DFT results

In the lab, unstrained BeO (P63mc) shows a band gap of 10.6 eV. HSE predicts that bromellite (beryllium oxide) (+3.6% shear strain between [11-20] and [0001]) has a theoretical E$_{g}$^dir of 9.439 eV. As measured, unstrained SrO (Fm-3m) has a band gap of 5.77 eV. B3LYP gives tetragonal strontium oxide (SrO) in P4$_{2}$/mnm (on the lattice of BaO) a theoretical band-gap energy of 3.72 eV. AM05 gives triclinic BaSrAgAuO$_{4}$ in P-1 an electron effective mass of 0.43 m_e. r²SCAN gives La3Bi6SbAs2 in C2/m (-1% biaxial strain in the (010) plane) (remark: without LO-TO splitting) a top zone-centre optical mode of 128 cm⁻¹. SCAN predicts that tetragonal Ti$_{4}$RhPd intermetallic in P4/mmm (-3% biaxial strain in the (001) plane) has a density of states within about 0.2 eV of the Fermi energy of 0.575 states/eV per atom. optPBE-vdW predicts that tetragonal BaMnSn intermetallic in P4/nmm has a formation energy per atom of -0.30 eV atom⁻¹. HSE predicts that orthorhombic ordered InP$_{0.25}$As$_{0.25}$Sb$_{0.5}$ in Pmm2 (at 3 GPa) has a theoretical E$_{g}$^dir of 0.590 eV. MACE-MPA-0+D3(BJ) (machine-learned potential) gives triclinic CuAgS$_{4}$O$_{10}$ in P-1 a polycrystalline shear modulus in the Voigt-Reuss-Hill approximation of 7.76 GPa, an isotropic Young's modulus in the Voigt–Reuss–Hill (VRH) scheme of 20.83 GPa and a ν$_{H}$ of 0.341. LDA predicts that hexagonal PdZn$_{5}$ intermetallic in P-62m has a formation energy per atom of -0.25 eV atom⁻¹. optPBE-vdW gives cubic Cr$_{2}$Pt intermetallic in Fd-3m a density of states within about 0.2 eV of the Fermi energy of 1.175 states/eV per atom, a polycrystalline shear modulus in the Voigt-Reuss-Hill approximation of 75.63 GPa, an isotropic Young's modulus in the Voigt–Reuss–Hill (VRH) scheme of 205.8 GPa, a second-order elastic constant C$_{11}$ of 367.5 GPa, a second-order elastic constant C$_{12}$ of 184.6 GPa and a second-order elastic constant C$_{44}$ of 66.61 GPa. GGA-PBEsol predicts that rhombohedral beryllium cadmium zinc telluride Be$_{2}$Cd$_{2}$ZnTe$_{5}$ in R3m has a formation energy per atom of -0.30 eV atom⁻¹. GAM predicts that rhombohedral BaPtSn$_{2}$ intermetallic in R-3m has a density of states within about 0.2 eV of the Fermi energy of 0.369 states/eV per atom and an average Fermi velocity of 6.086 10⁵ m/s. LDA gives cubic FeGaPb intermetallic in F-43m (remark: not the ground state) a magnetic moment per atom of 0.44 μB per atom. GGA-PBEsol gives tetragonal Cs$_{2}$TaSCl$_{5}$ in I4mm a Debye temperature derived from elastic moduli of 128.8 K. PET-OMat-S (machine-learned potential) gives rhombohedral strontium gold phosphide SrAu$_{4}$P$_{2}$ in R-3m a lowest optical phonon frequency at Γ (imaginary shown as negative) of -58.83 cm⁻¹. PBEsol+DMFT predicts that tetragonal ScPd$_{4}$AlGa$_{2}$ intermetallic in P4/mmm has a maximum dynamically screened moment of a d shell in the paramagnetic state of 0.012 Bohr magnetons, a maximum instantaneous local moment of a d shell of 0.727 Bohr magnetons and a quasiparticle mass renormalization of 1.013.